According to LDA, Fe2PtNi (Pmm2) (-1% biaxial strain in the (010) plane) has a volume of 12 Å³/atom. At the PBEsol level, Y2PBrCl2 (Pmmm) shows a density of states within about 0.2 eV of the Fermi level of 0.255 states/eV per atom. According to revPBE, Fe2OSe (R-3m) (remark: not the ground state) has a volume of 14 Å³/atom. At the PBE level, ScNbO4 (P-4m2) (at a pressure of 3 GPa) shows a volume of 11 Å³/atom. According to PBEsol, In2Al3NP4 (Cm) (biaxial ε∥ = -2%, (010) plane) has a volume of 19 Å³/atom. At the PBE level, LaAlO3 (I4/mcm) (uniaxial strain ε = +3% along [001]) shows an energy relative to the unstrained cell of 7.142 meV/atom and a uniaxial stress, positive in tension of 6.767 GPa. At the r2SCAN level, Cd4Mn2S3Se3 (P3m1) shows a volume of 26 Å³/atom. At the PBEsol level, Co3Pd (C2/m) (biaxial ε∥ = -0.75%, (001) plane) shows a density of states within about 0.2 eV of the Fermi level of 1.008 states/eV per atom, a spin polarisation near the Fermi level of -72.29 % and a largest spin moment on one atom of 1.725 μB.